First-principles data

Calculations on a molybdenum-for-arsenic substitution in NbAsO5 (space group #129) (on 1 of 4 sublattice sites) with r2SCAN meta-GGA (remark: doubtful) yield a calculated widest gap near the Fermi level of 2.700 eV.

With DFT (PBE), we obtain for a neutral native platinum interstitial in 1T-PtSe2 (space group #164) (-2% biaxial strain in the (0001) plane, 27-atom supercell) a density of states within about 0.4 eV of the Fermi level of 0.353 states/eV per atom.

With r2SCAN+D3(BJ), we obtain for a sheet of AlSe (space group #12) (N = 2 layers) an electron effective mass of 0.38 m_e.

With LAK, we obtain for a tellurium-for-selenium substitution in zincblende CdSe (space group #216) (on 1 of 16 sublattice sites) (remark: doubtful: it includes the strain energy of another functional's geometry) a substitution energy of 0.6 eV.